When an arsenic atom occupying a tellurium lattice site in α-GaGeTe (12.5% As) is calculated with PBE+D3(BJ), the lattice constant a is 4.063 angstrom, the c-axis length is 33.77 angstrom, the average distance from the dopant site to its 3 nearest neighbors is 2.454 angstrom and the ΔV_atom/V_atom is -2.770 %.

When an oxygen atom occupying a nitrogen lattice site (site 2 of 2) in beta-Si3N4 (6.25% O) is calculated with LDA, the calculated largest E_g near the Fermi energy is 3.759 eV and the calculated energy of the lowest unoccupied state relative to the highest occupied state is 0.000 eV. Experiment gives undoped Si3N4 (amorphous) a band gap of 5.0 eV (298 K).

We ran PBEsol on a scandium atom occupying a molybdenum lattice site in Al5CoMoTi (space group P4/mmm) (1 in 4) (remark: doubtful: it includes the strain energy of another functional's geometry) and found that its substitution energy E_sub is -0.53 eV.

We ran HSE06@PBE on a slab model of the (110) surface of CdSe (about 13 Å thick) and found that its calculated bandgap energy is 1.81 eV.

We ran PBE on a (11-20)-oriented surface of AuPd (space group R-3m) (7.2 Å film) and found that its specific surface energy is 1.24 J/m2.

When AlSc2N3 (space group C2/m) is calculated with MACE-MPA-0 (machine-learned potential), the VRH shear modulus G is 139.8 GPa, the VRH-averaged elastic modulus E is 345.5 GPa, the ν_VRH is 0.236, the speed of sound (longitudinal, polycrystalline) is 9.853 km/s, the transverse wave speed c_T in a polycrystalline solid is 5.793 km/s and the Debye temperature from elastic constants is 871.3 K.

When a (101)-oriented surface of Th3Si2 (space group P4/mbm) (7.3 Å film) is calculated with PBEsol, the D(E) averaged from about 0.2 eV below to about 0.2 eV above E_F is 0.927 states/eV per atom.

When a (100)-oriented surface of Nb2S5 (space group C2) (19.5 Å film) is calculated with PBE, the avg. NN distance r_NN is 2.289 angstrom, the distance between the top and bottom atomic planes of the slab is 18.20 angstrom and the minimum nearest-neighbour distance is 2.167 angstrom.

We ran GFN1-xTB (tight binding) on a neutral Si vacancy (next to 3 C) in Si3C (space group R-3m) (32-atom cell) and found that its D(E) averaged from about 0.4 eV below to about 0.4 eV above E_F is 0.246 states/eV per atom.

We ran PBEsol on TaNbW2 (space group P2/m) and found that its D(E) averaged from about 0.4 eV below to about 0.4 eV above E_F is 0.683 states/eV per atom, its VRH shear modulus G is 83.52 GPa, its VRH-averaged elastic modulus E is 226.1 GPa and its ν_VRH is 0.353.

We ran PBEsol on hcp Al and found that its lattice constant a is 2.840 angstrom and its c-axis length is 4.675 angstrom.

When a (110)-oriented surface of B2 ScMg (space group Pm-3m) (10.1 Å film) is calculated with LDA, the work function φ is 3.92 eV.

We ran vdW-DF-C09 on GaAl5In2As8 (space group Imm2) (remark: doubtful: it includes the strain energy of another functional's geometry) and found that its mixing enthalpy with respect to Amm2 InGa3As4 and Amm2 InAl3As4 is 0.927 meV/atom.

When a sheet of 1T-HfS2 (space group P-3m1) (1 layer) is calculated with MS2, the calculated E_g (direct) is 2.307 eV.

We ran HSE06@PBE on a two-dimensional (2D) nanosheet of PtPdSe2S2 (space group P-1) (1 layer) and found that its calculated bandgap energy is 2.07 eV.

We ran PBEsol on a neutral Hf vacancy (site 1 of 4) in Hf2CN (space group P2/m) (24-atom cell, from the pure elements) and found that its E_form is 5.81 eV.

We ran MACE-MPA-0 (machine-learned potential) on a (110)-oriented surface of CsCl-type AlNi (12.2 Å film) and found that its specific surface energy is 1.57 J/m2.

We ran PBEsol on a tellurium atom occupying a chlorine lattice site in YAgCs2Cl6 (space group I4/mmm) (1 in 18) and found that its substitution energy E_sub is 3.18 eV.

We ran PBE+D3(BJ) on a neutral selenium antisite on the gallium site (site 1 of 2) in gamma-GaSe (space group R3m) (under +2% of biaxial strain in the (0001) plane, 28-atom cell, Se-rich) and found that its E_form is 1.29 eV.

When a two-dimensional (2D) nanosheet of PtSnS2Se2 (space group P2/m) (3 layers) is calculated with rev-vdW-DF2, the ionisation energy is 5.89 eV.

We ran PBE+D3(BJ) on Sn2CdZnO6 (space group R3) and found that its speed of sound (longitudinal, polycrystalline) is 5.341 km/s, its transverse wave speed c_T in a polycrystalline solid is 2.493 km/s and its Debye temperature from elastic constants is 361.2 K.

When V2NbC3 (space group Immm) is calculated with PBEsol, the D(E) averaged from about 0.4 eV below to about 0.4 eV above E_F is 0.524 states/eV per atom, the free-carrier plasma energy averaged over all directions is 5.916 eV, the ρ_0λ averaged over transport directions is 7.236 10⁻¹⁶ Ω m² and the mixing enthalpy with respect to Fm-3m NbC and Fm-3m VC is 58.35 meV/atom.

We ran HSE06 on InCuO2 (space group P63/mmc) and found that its calculated largest E_g near the Fermi energy is 1.924 eV and its calculated energy of the lowest unoccupied state relative to the highest occupied state is 1.924 eV.

When TiHfO4 (space group P-421m) is calculated with PBE, the calculated bandgap energy is 2.27 eV. Experiment gives TiHfO4 (orthorhombic, Pbcn) an optical gap of 3.42 eV (film, annealed, indirect allowed transition, XPS Hf:Ti 0.38:0.62, optical absorption).